Simulation summary

Crystal; Symmetry; Method; Bulk elastic modulus [GPa]
TlAuSe; P63/mmc, No. 194; r²SCAN+rVV10; 49